Simulation summary

| crystal | symmetry | system | theory | ΔE_f [eV/atom] |
|---|---|---|---|---|
| Os2WHf | Fm-3m, no. 225 | - | DFT (r2SCAN) | -0.06 |
| Ir2B | Pmmn, no. 59 | ISPIN = 1 | r2SCAN+rVV10 | -0.09 |
| NaTlRhMo2O15P3 | P-1, no. 2 | - | r2SCAN+U | -2.07 |
| Ta2Cu2Se5 | P2, no. 3 | - | r2SCAN+rVV10 | -0.69 |
| PbSi6 | P-3m1, no. 164 | - | DFT (r2SCAN) | 0.03 |
| VTiZrO6 | P21/c, no. 14 | - | r2SCAN+U | -3.19 |
| thoreaulite (Ta2SnO6) | - | - | DFT (r2SCAN) | -2.75 |
| PuTh2La2 | Immm, no. 71 | - | r2SCAN+rVV10 | 0.04 |
| Tc3Pb2O8 | P2/m, no. 10 | - | hybrid DFT (HSE06) | -1.34 |
| ordered Cs0.5Rb0.5Cu2F6 | C2, no. 5 | - | r2SCAN+U+rVV10 | -2.09 |
| TiHf2O5 | Pca21, no. 29 | - | r2SCAN+U | -3.52 |
| AlSi2C2N | Cmc21, no. 36 | - | r2SCAN+rVV10 | -0.73 |
| MoGeBi | I4/mmm | - | r2SCAN+rVV10 | 0.10 |
| MnBeF6 | C2, no. 5 | - | DFT (r2SCAN) | -2.92 |
| RhFeLa2Te6 | C2/m, no. 12 | - | r2SCAN+rVV10 | -1.02 |
| Ni2TiSiO6 | C2/c | - | r2SCAN+U | -2.37 |